{"compound": "orthorhombic TaW", "space_group": "Cmme", "method": "HSEsol", "near-Fermi-level density of states (DOS, window half-width ≈ 0.2 eV) [states/eV per atom]": 0.564, "⟨vF⟩ [10⁵ m/s]": 6.772}
{"compound": "trigonal Sb₂AlAs₃", "space_group": "P3̄m1", "method": "HSE06", "near-Fermi-level density of states (DOS, window half-width ≈ 0.2 eV) [states/eV per atom]": 0.303}
{"compound": "cubic CrFeCoGa", "space_group": "F4̄3m", "system": "in the CrFeCoSi lattice", "method": "r²SCAN", "remark": "doubtful: the cells may be in different spin or electronic states, so their differences needn't come from the stated change", "near-Fermi-level density of states (DOS, window half-width ≈ 0.2 eV) [states/eV per atom]": 0.671, "⟨vF⟩ [10⁵ m/s]": 2.858, "spin polarization ratio near the Fermi energy [%]": -48.07, "highest spin magnetic moment among all atomic sites [Bohr magnetons]": 2.820}
{"compound": "cubic AgTeF₆", "space_group": "Fm3̄m", "method": "PBEsol+D3", "near-Fermi-level density of states (DOS, window half-width ≈ 0.2 eV) [states/eV per atom]": 0.168}
{"compound": "monoclinic SrRu₂S₄O₂", "space_group": "C2", "system": "+2% equibiaxial strain in (001), other strain components zero", "method": "r2SCAN+SOC", "near-Fermi-level density of states (DOS, window half-width ≈ 0.2 eV) [states/eV per atom]": 0.463, "total energy per atom referenced to zero strain [meV per atom]": 9.621, "average in-plane stress (tensile positive) [GPa]": 3.910}
{"compound": "tetragonal MnAu₄", "space_group": "I4/m", "method": "PBEsol", "near-Fermi-level density of states (DOS, window half-width ≈ 0.2 eV) [states/eV per atom]": 0.310, "spin polarization ratio near the Fermi energy [%]": -3.52, "highest spin magnetic moment among all atomic sites [Bohr magnetons]": 3.993, "experiment": "ordered moment = 4.15 μB (for Mn)"}
{"compound": "ZrNb3N4", "space_group": "I4/mmm", "method": "LDA", "near-Fermi-level density of states (DOS, window half-width ≈ 0.2 eV) [states/eV per atom]": 0.468}
{"compound": "cubic MgTi₃C", "space_group": "Pm3̄m", "method": "HISS+SOC", "near-Fermi-level density of states (DOS, window half-width ≈ 0.2 eV) [states/eV per atom]": 0.414}
{"compound": "orthorhombic ordered Ta₀.₅Nb₀.₅N", "space_group": "Pmma", "method": "vdW-DF-cx", "near-Fermi-level density of states (DOS, window half-width ≈ 0.2 eV) [states/eV per atom]": 0.191}
{"compound": "cubic perovskite BaFeO₃", "system": "+1.2% equibiaxial strain in (111)", "method": "r²SCAN", "near-Fermi-level density of states (DOS, window half-width ≈ 0.2 eV) [states/eV per atom]": 0.120, "spin polarization ratio near the Fermi energy [%]": 86.62, "highest spin magnetic moment among all atomic sites [Bohr magnetons]": 3.428, "total energy per atom referenced to zero strain [meV per atom]": 3.860, "average in-plane stress (tensile positive) [GPa]": 4.127}
{"compound": "tetragonal LaY₂Cu", "space_group": "P4/mmm", "method": "LDA", "remark": "doubtful: it relaxed to a cell whose proportions differ from the given one's by over 8%", "near-Fermi-level density of states (DOS, window half-width ≈ 0.2 eV) [states/eV per atom]": 1.332, "⟨vF⟩ [10⁵ m/s]": 2.811}
{"compound": "hexagonal Zn₃Ag₃Al₂", "space_group": "P6̄2m", "method": "r²SCAN", "near-Fermi-level density of states (DOS, window half-width ≈ 0.2 eV) [states/eV per atom]": 0.314}
{"compound": "orthorhombic AuCu", "space_group": "Pmmn", "method": "HSE06", "remark": "doubtful: it relaxed to a cell whose proportions differ from the given one's by over 8%", "near-Fermi-level density of states (DOS, window half-width ≈ 0.2 eV) [states/eV per atom]": 0.207, "⟨vF⟩ [10⁵ m/s]": 12.27}
{"compound": "hexagonal Cd₅Ag", "space_group": "P6̄m2", "method": "PBEsol", "remark": "doubtful", "near-Fermi-level density of states (DOS, window half-width ≈ 0.2 eV) [states/eV per atom]": 0.199}
{"compound": "trigonal ordered Sn₁.₅Si₁.₅Pb", "space_group": "P3m1", "system": "in the Sn₃Ge₂Si₃ lattice", "method": "WC", "near-Fermi-level density of states (DOS, window half-width ≈ 0.2 eV) [states/eV per atom]": 0.133}
{"compound": "tetragonal V₂W", "space_group": "I4/mmm", "method": "HISS", "near-Fermi-level density of states (DOS, window half-width ≈ 0.2 eV) [states/eV per atom]": 0.943, "⟨vF⟩ [10⁵ m/s]": 5.171, "stiffness matrix element C11 [GPa]": 286.4, "stiffness matrix element C12 [GPa]": 230.8, "stiffness matrix element C13 [GPa]": 243.6, "stiffness matrix element C33 [GPa]": 296.1}
{"compound": "hexagonal Ru₂Si", "space_group": "P6̄2m", "system": "in the Co₂Si lattice", "method": "revTPSS", "near-Fermi-level density of states (DOS, window half-width ≈ 0.2 eV) [states/eV per atom]": 0.546}
{"compound": "tetragonal indium monoantimonide", "space_group": "P4/nmm", "method": "r2SCAN+rVV10", "near-Fermi-level density of states (DOS, window half-width ≈ 0.2 eV) [states/eV per atom]": 0.261}
{"compound": "cubic SrLaCuIn", "space_group": "F4̄3m", "method": "vdW-DF", "near-Fermi-level density of states (DOS, window half-width ≈ 0.2 eV) [states/eV per atom]": 0.789, "⟨vF⟩ [10⁵ m/s]": 3.873}
{"compound": "hexagonal Zn₃SeC₃", "space_group": "P6̄m2", "method": "r²SCAN", "near-Fermi-level density of states (DOS, window half-width ≈ 0.2 eV) [states/eV per atom]": 0.253}
{"compound": "cubic Mn₃Ni", "space_group": "Pm3̄m", "method": "optB88-vdW", "remark": "doubtful", "near-Fermi-level density of states (DOS, window half-width ≈ 0.2 eV) [states/eV per atom]": 1.327, "⟨vF⟩ [10⁵ m/s]": 2.778}
{"compound": "Al5P2As2Bi", "space_group": "R3m", "method": "r2SCAN+SOC", "near-Fermi-level density of states (DOS, window half-width ≈ 0.2 eV) [states/eV per atom]": 0.065}
{"compound": "cubic PdNi", "space_group": "Pm3̄m", "method": "WC", "near-Fermi-level density of states (DOS, window half-width ≈ 0.2 eV) [states/eV per atom]": 1.595, "⟨vF⟩ [10⁵ m/s]": 2.773, "spin polarization ratio near the Fermi energy [%]": -50.89, "highest spin magnetic moment among all atomic sites [Bohr magnetons]": 0.754}
{"compound": "orthorhombic Mg₃Au₂Cu", "space_group": "Cmmm", "method": "LDA", "near-Fermi-level density of states (DOS, window half-width ≈ 0.2 eV) [states/eV per atom]": 0.284}
{"compound": "YZrCu2", "space_group": "Fm-3m", "method": "WC", "near-Fermi-level density of states (DOS, window half-width ≈ 0.2 eV) [states/eV per atom]": 1.316, "⟨vF⟩ [10⁵ m/s]": 2.615, "highest spin magnetic moment among all atomic sites [Bohr magnetons]": 0.000}
{"compound": "orthorhombic Ag₃Al₅", "space_group": "Amm2", "method": "r²SCAN", "near-Fermi-level density of states (DOS, window half-width ≈ 0.2 eV) [states/eV per atom]": 0.307}
{"compound": "tetragonal Ti₂PdIn", "space_group": "P4/mmm", "method": "r²SCAN", "near-Fermi-level density of states (DOS, window half-width ≈ 0.2 eV) [states/eV per atom]": 1.029, "⟨vF⟩ [10⁵ m/s]": 3.575}
{"compound": "tetragonal TaVTi₄Ga₂", "space_group": "I4/mmm", "system": "+2% equibiaxial strain in (001)", "method": "HSE06", "near-Fermi-level density of states (DOS, window half-width ≈ 0.2 eV) [states/eV per atom]": 0.455, "spin polarization ratio near the Fermi energy [%]": -56.34, "highest spin magnetic moment among all atomic sites [Bohr magnetons]": 2.553}
{"compound": "tetragonal ScMnPt₂", "space_group": "I4/mmm", "system": "in the TiMnPt₂ lattice", "method": "LDA", "near-Fermi-level density of states (DOS, window half-width ≈ 0.2 eV) [states/eV per atom]": 0.596, "⟨vF⟩ [10⁵ m/s]": 3.564, "spin polarization ratio near the Fermi energy [%]": -47.27, "highest spin magnetic moment among all atomic sites [Bohr magnetons]": 3.473}
{"compound": "Nb6C3N", "space_group": "R3", "method": "HSE06", "near-Fermi-level density of states (DOS, window half-width ≈ 0.2 eV) [states/eV per atom]": 0.435}
{"compound": "trigonal InGa₃N₃As", "space_group": "P3m1", "method": "PBEsol", "near-Fermi-level density of states (DOS, window half-width ≈ 0.2 eV) [states/eV per atom]": 0.122}
{"compound": "trigonal TaTi₃Sb₂P₂", "space_group": "P3m1", "system": "in the ZrTi₃Sb₂P₂ lattice", "method": "HSE06", "near-Fermi-level density of states (DOS, window half-width ≈ 0.2 eV) [states/eV per atom]": 0.322}